Simulation summary

r2SCAN meta-GGA predicts that LaOF (space group P6̄2m) has a r2SCAN-calculated ε_inf of 3.80. r2SCAN meta-GGA predicts that CsPF₆ (space group R3̄) has a r2SCAN-calculated ε_inf of 1.92. r2SCAN meta-GGA predicts that Na₃Si₅B₃O₁₆ (space group P2₁) has a r2SCAN-calculated ε_inf of 2.41. r2SCAN meta-GGA gives LaBO3 (space group R-3c) a r2SCAN-calculated ε_inf of 3.26. r2SCAN meta-GGA predicts that BeMgF₄ (space group I4̄) has a r2SCAN-calculated ε_inf of 1.54. r2SCAN meta-GGA gives RaRb₂SiS₄ (space group I4̄2m) a r2SCAN-calculated ε_inf of 3.86. r2SCAN meta-GGA gives BaSi₅PN₉ (space group Cm) a r2SCAN-calculated ε_inf of 4.20. r2SCAN meta-GGA predicts that NaBe(SO4)(OH) (space group P21/c) has a r2SCAN-calculated ε_inf of 2.23. r2SCAN meta-GGA predicts that MgS₄ (space group C2) has a r2SCAN-calculated ε_inf of 5.03. r2SCAN meta-GGA predicts that ScF3 (space group Pm-3m) has a r2SCAN-calculated ε_inf of 2.12. r2SCAN meta-GGA gives BaN₆ (space group I422) a r2SCAN-calculated ε_inf of 2.81. r2SCAN meta-GGA predicts that CaGeN2 (space group I-42d) has a r2SCAN-calculated ε_inf of 5.15. r2SCAN meta-GGA gives CoSr₂H₅ (space group I4mm) a r2SCAN-calculated ε_inf of 8.68. r2SCAN meta-GGA gives Rh2O3 (space group R-3m) a r2SCAN-calculated ε_inf of 14.73. r2SCAN meta-GGA predicts that ScPt₂CsTe₆ (space group P3̄1m) has a r2SCAN-calculated ε_inf of 10.12. r2SCAN meta-GGA gives B1 KCl a r2SCAN-calculated ε_inf of 2.28. Experimentally, KCl (Fm-3m) has an electronic permittivity of 2.22 (from squared refractive index).